Computed values

We ran r2SCAN meta-GGA on Hf3MoB4 (Pm) and found that its d_NN(B–B) is 1.86 angstrom, its shortest Mo–B bond length is 2.37 angstrom and its shortest Hf–B bond length is 2.44 angstrom. We ran r2SCAN+rVV10 on UH8C14O6 (C2/m) and found that its shortest H–C bond length is 1.08 angstrom, its shortest C–O bond length is 1.27 angstrom, its d_NN(C–C) is 1.38 angstrom and its shortest U–O bond length is 1.78 angstrom. We ran r2SCAN meta-GGA on Ni2Pt2SnSi (P4mm) and found that its shortest Ni–Si bond length is 2.29 angstrom, its shortest Pt–Si bond length is 2.32 angstrom and its shortest Ni–Sn bond length is 2.57 angstrom. We ran r2SCAN meta-GGA on Pd2PtAg2Au2 (C2/m) and found that its shortest Pd–Ag bond length is 2.78 angstrom, its shortest Pd–Pt bond length is 2.80 angstrom and its shortest Pt–Au bond length is 2.80 angstrom. When V3W6Mo2 (C2/m) is calculated with r2SCAN meta-GGA, the d_NN(Mo–Mo) is 2.65 angstrom, the shortest V–W bond length is 2.67 angstrom, the shortest V–Mo bond length is 2.68 angstrom and the d_NN(W–W) is 2.68 angstrom. When KAmPO4 (Pnma) is calculated with r2SCAN meta-GGA, the shortest P–O bond length is 1.54 angstrom, the shortest Am–O bond length is 2.58 angstrom and the shortest K–O bond length is 2.67 angstrom. We ran r2SCAN meta-GGA on CaCoN (P4/mmm) and found that its shortest Co–N bond length is 1.76 angstrom and its shortest Ca–N bond length is 2.53 angstrom. When BaPd2P3 (P21/c) is calculated with r2SCAN meta-GGA, the d_NN(P–P) is 2.19 angstrom, the shortest Pd–P bond length is 2.31 angstrom and the shortest Ba–P bond length is 3.17 angstrom. When YHfCo10 (Pmmm) is calculated with r2SCAN meta-GGA, the d_NN(Co–Co) is 2.36 angstrom, the shortest Hf–Co bond length is 2.69 angstrom and the shortest Y–Co bond length is 2.84 angstrom. When PbBeCrF6 (P1) is calculated with r2SCAN+U, the shortest Be–F bond length is 1.53 angstrom, the shortest Cr–F bond length is 1.94 angstrom and the shortest Pb–F bond length is 2.25 angstrom. We ran r2SCAN meta-GGA on ScZr4Rh (C2/m) and found that its shortest Zr–Rh bond length is 2.66 angstrom and its shortest Sc–Rh bond length is 3.00 angstrom. We ran r2SCAN meta-GGA on Na3Fe2S4 (Pnma) and found that its shortest Fe–S bond length is 2.27 angstrom and its shortest Na–S bond length is 2.81 angstrom. When Mg2NiIn2 (I41/amd) is calculated with r2SCAN meta-GGA, the shortest Ni–In bond length is 2.62 angstrom and the shortest Mg–Ni bond length is 2.65 angstrom. We ran r2SCAN meta-GGA on Rb2PrHoO4 (P2/m) and found that its shortest Ho–O bond length is 2.30 angstrom, its shortest Pr–O bond length is 2.42 angstrom and its shortest Rb–O bond length is 2.90 angstrom. When pyrite-type palladium diantimonide is calculated with r2SCAN meta-GGA, the shortest Pd–Sb bond length is 2.70 angstrom. When Fr2RbCoF6 (Immm) is calculated with r2SCAN+U, the shortest Co–F bond length is 1.92 angstrom, the shortest Rb–F bond length is 2.70 angstrom and the shortest Fr–F bond length is 3.28 angstrom. We ran r2SCAN meta-GGA on Co6Pt12Cu (R-3) and found that its shortest Co–Pt bond length is 2.62 angstrom and its shortest Pt–Cu bond length is 2.74 angstrom. When SrPuNi2P2 (P-3m1) is calculated with r2SCAN meta-GGA, the shortest Ni–P bond length is 2.27 angstrom, the shortest Pu–Ni bond length is 2.95 angstrom and the shortest Sr–P bond length is 3.17 angstrom. We ran r2SCAN meta-GGA on LaPdCuSn2 (P4/nmm) and found that its shortest Cu–Sn bond length is 2.55 angstrom, its shortest Pd–Sn bond length is 2.67 angstrom and its shortest La–Sn bond length is 3.45 angstrom. We ran r2SCAN meta-GGA on LaAuPb (P63/mmc) and found that its shortest Au–Pb bond length is 2.79 angstrom and its shortest La–Au bond length is 3.47 angstrom. We ran r2SCAN meta-GGA on LiPd2Pb (Fm-3m) and found that its shortest Li–Pd bond length is 2.78 angstrom and its shortest Pd–Pb bond length is 2.78 angstrom. When BaSnP2Se8 (P-3) is calculated with r2SCAN+rVV10, the shortest P–Se bond length is 2.15 angstrom, the shortest Sn–Se bond length is 2.73 angstrom and the shortest Ba–Se bond length is 3.63 angstrom. We ran r2SCAN+rVV10 on C9H11ClN2O (P-1) and found that its shortest H–O bond length is 0.98 angstrom, its shortest H–N bond length is 1.03 angstrom, its shortest C–H bond length is 1.08 angstrom, its shortest C–N bond length is 1.34 angstrom, its d_NN(C–C) is 1.36 angstrom and its shortest H–Cl bond length is 2.13 angstrom. We ran r2SCAN+rVV10 on FrPt2Te3 (R-3m) and found that its shortest Pt–Te bond length is 2.62 angstrom and its shortest Fr–Pt bond length is 3.59 angstrom.